Computed values

Task: estimate the PBE result for orthorhombic lead zirconate titanate 50/50 (space group #44).
Answer: cell volume per atom 13.9 Å^3/atom